Relaxed structures from a DFT study of the aqueous cleavage of the In-O bond of In(OH)F(H2O)-OIn(OH)2(H2O) (a cluster model of In2O3) by HF2⁻; 3 further explicit waters

They can include metastable forms and fragments. Learned potentials proposed many of the starting structures.

An intermediate (3 F, 14 H, 2 In and 9 O atoms, charge -1, singlet), relaxed in B3LYP-D4 in a continuum of water:
28
pbc="F F F"
O 1.636 -0.192 2.224
In -0.278 0.58 1.892
O -1.582 -0.651 2.911
O -0.232 2.634 1.728
O -0.869 0.009 -0.057
In 0.401 -1.272 -1.272
O 1.339 -2.175 0.561
O -0.585 -0.302 -3.074
F 1.504 -2.452 -2.562
F -1.113 -2.725 -1.114
F 1.884 0.225 -1.251
O -1.137 2.089 -2.068
O 1.099 2.738 -0.715
O -1.054 -3.066 1.591
H 2.303 0.462 1.962
H -1.338 -0.712 3.848
H 1.595 -1.427 1.198
H 0.226 3.019 2.492
H 0.603 -2.639 1.038
H -0.805 0.647 -2.849
H -0.002 -0.271 -3.85
H -1.637 2.819 -2.461
H -0.323 2.482 -1.648
H -1.156 0.781 -0.58
H 1.435 1.816 -0.838
H 0.699 2.755 0.189
H -1.309 -2.942 0.65
H -1.305 -2.23 2.056

An intermediate (3 F, 14 H, 2 In and 9 O atoms, charge -1, singlet), relaxed in B3LYP-D4 in a continuum of water:
28
pbc="F F F"
O -0.184 2.4 2.563
In -0.193 0.833 1.175
O 1.296 -0.439 2.038
O -1.777 -0.119 2.653
O -0.738 -0.881 -0.023
In 0.57 -1.937 -1.383
O 1.813 -2.341 0.453
O 1.997 -0.203 -1.613
F 1.91 -2.967 -2.595
F -0.598 -3.654 -1.183
F -0.522 -1.09 -2.983
O 0.881 1.745 -0.455
O -2.112 1.758 0.107
O -1.03 1.499 -2.377
H -0.2 3.241 2.083
H 2.082 0.063 2.296
H 1.635 -1.572 1.142
H -2.284 -0.835 2.236
H 1.568 -3.168 0.896
H 1.629 0.634 -1.13
H 2.856 -0.398 -1.209
H -2.924 1.257 0.284
H 1.422 2.5 -0.182
H -1.593 -0.736 -0.453
H -1.923 1.637 -0.863
H -2.441 0.517 2.967
H -0.242 1.701 -1.813
H -0.897 0.554 -2.634

An intermediate (3 F, 14 H, 2 In and 9 O atoms, charge -1, singlet), relaxed in B3LYP-D4 in a continuum of water:
28
pbc="F F F"
O 1.948 1.858 0.55
In 0.57 1.035 1.826
O 1.289 -0.691 2.71
O -0.675 2.169 2.971
O -0.62 -0.005 0.262
In 0.585 -1.632 -1.124
O 1.097 -2.496 0.878
O -0.035 -0.522 -2.8
F 2.274 -0.42 -0.85
F -1.175 -2.803 -0.965
F 1.638 -3.165 -2.05
O -1.257 1.534 -1.675
O -2.512 -1.672 0.967
O 0.632 3.454 -1.128
H 2.201 1.095 -0.022
H 0.796 -0.909 3.516
H 1.153 -1.816 1.641
H -0.769 3.046 2.566
H 0.444 -3.159 1.153
H -0.818 0.838 -2.25
H -0.627 -1.06 -3.347
H -1.414 -0.513 0.621
H -0.594 2.262 -1.579
H -0.968 0.664 -0.441
H -2.155 -2.226 0.224
H -3.412 -1.428 0.704
H 1.172 2.883 -0.504
H 1.233 3.678 -1.854

An intermediate (3 F, 14 H, 2 In and 9 O atoms, charge -1, singlet), relaxed in B3LYP-D4 in a continuum of water:
28
pbc="F F F"
O -1.695 2.483 0.353
In 0.271 1.789 0.467
O 1.19 3.603 0.987
O 1.933 0.492 0.538
O -1.03 -0.261 -0.085
In -0.286 -1.973 -1.554
O 1.822 -1.54 -0.932
O -0.182 -0.337 -2.893
F 0.394 -3.515 -2.771
F -0.313 -3.166 0.202
F -2.305 -2.368 -1.87
O 0.603 1.801 -1.769
O -0.955 -1.638 2.198
O -0.115 0.992 2.657
H -1.687 3.446 0.458
H 2.142 3.457 1.094
H 1.877 -0.707 -0.299
H 2.106 0.226 1.453
H 2.197 -2.281 -0.432
H 0.288 0.931 -2.245
H 0.397 -0.552 -3.639
H -1.769 -1.955 2.618
H 0.125 2.528 -2.196
H -1.884 0.089 -0.393
H -1.21 -0.688 0.796
H -0.677 -2.349 1.557
H -0.862 1.45 3.074
H -0.375 0.042 2.627

The products' complex (3 F, 14 H, 2 In and 9 O atoms, charge -1, singlet), relaxed in B3LYP-D4 in a continuum of water:
28
pbc="F F F"
O -0.417 -1.181 -1.027
In 1.932 0.913 0.852
O 1.101 -0.479 2.16
O 3.274 2.316 1.535
O 0.2 2.297 1.153
In -2.376 -0.492 -0.131
O -1.448 -0.63 1.935
O -1.699 1.518 -0.286
F -4.193 0.059 0.756
F -2.811 -2.52 0.088
F -3.227 -0.508 -2.09
O -1.477 -1.853 -3.489
O 3.61 -0.676 0.385
O 1.437 0.644 -1.154
H 0.288 -0.455 -1.111
H 1.516 -1.347 2.041
H -0.424 -0.599 2.005
H 4.166 1.936 1.517
H -1.722 -1.445 2.384
H -1.144 -1.316 -4.223
H -2.453 2.119 -0.194
H -0.626 1.978 0.583
H -2.219 -1.324 -3.092
H -0.097 2.332 2.076
H 4.218 -0.829 1.127
H 4.176 -0.413 -0.36
H 1.018 1.449 -1.493
H -0.602 -1.492 -1.946
